Computed values

Compound & Symmetry & Method & Result \\
\hline
C16H16CuN2S4 & P21/c & r2SCAN+rVV10 & conduction-band density-of-states effective mass 6.4 m_0; effective DOS N$_{c}$ (T = 300 K) 4.1e+20 cm⁻³; energy separation to the next conduction band of the same spin 0.00 eV; energy distance to the bottom of the conduction band of opposite spin 1.06 eV; m$_{h}$* 27 m_0; valence band DOS mass 7.8 m_0 \\
RbK2BiCl6 & R3 & r2SCAN+rVV10 & conduction-band density-of-states effective mass 3.5 m_0; effective DOS N$_{c}$ (T = 300 K) 1.7e+20 cm⁻³; energy separation between the two lowest conduction bands 0.09 eV; m$_{h}$* 16 m_0; valence band DOS mass 13 m_0; valence-band effective DOS at 300 K 1.1e+21 cm⁻³ \\